Simulation summary

NaCl-type lanthanum nitride, at 9 GPa | r2SCAN | calculated electronic band gap 0.00 eV